DFT results

| crystal | space group | functional | result |
|---|---|---|---|
| ZnAl4As4S | R3m | r2SCAN meta-GGA | crystal density 3.76 g cm⁻³; energy above the lowest-energy combination of other phases 6 meV/atom; energy of cohesion 3.72 eV atom⁻¹ |
| YAl7N8 | Cm | r2SCAN meta-GGA | magnetic moment per atom 0.00 Bohr magnetons per atom |